{"formula": "RuAg3Cl2F6", "sg": "#12", "xc": "r²SCAN shifted to the HSE06 gap", "static index of refraction (electronic only)": 2.41, "optical permittivity ε_opt": 5.82, "n at 589 nm": 1.67, "long-wavelength birefringence": 0.622, "Δn at 589 nm": 0.729, "direct absorption onset at α = 1 μm⁻¹ [eV]": 1.13}
{"formula": "Cu5Pt", "sg": "#8", "xc": "DFT-r2SCAN", "ρ × λ (worst axis) [×10⁻¹⁶ Ω m²]": 9.54}
{"formula": "Al2MnCa2Si3O13", "sg": "#11", "xc": "r²SCAN+U", "energy above the convex hull [meV per atom]": 67, "density [g/cm^3]": 3.35}
{"formula": "Sr3Ga10TiO20", "sg": "C2/m", "xc": "DFT-r2SCAN", "conduction-band effective mass [m0]": 3.20}
{"formula": "Cd3AgCa4", "sg": "#166", "xc": "DFT-r2SCAN", "real part of the dielectric constant at a wavelength of 633 nm": -2.6, "absorptive part ε2 of the complex permittivity for 633 nm light": 3.7}
{"formula": "Fe6Ge2Si", "sg": "#189", "xc": "DFT-r2SCAN", "magnetic moment [μB per atom]": 1.46}
{"formula": "GaSe2", "sg": "#1", "xc": "r²SCAN+rVV10", "ΔE(VB1–VB2) [eV]": 0.40}
{"formula": "Cr2O(PO4)2", "sg": "Pnma", "xc": "r²SCAN+U", "magnetic moment [μB per atom]": 0.31}